First-principles data

Compound; Case; Theory; Mean bond length from Pd to the ligand's O [Å]; Mean bond length from Pd to water [Å]; Number of hydrogen bonds donated to the outer waters; Number of hydrogen bonds accepted from the outer waters
uncharged aqueous species [Pd(NO3)2(H2O)2]; "square planar, singlet, ligand bound by 2 O; ligand, in any protonation state: nitrate"; B3LYP-D4/C-PCM with 12 explicit outer waters; 2.026; 2.035; 4; 5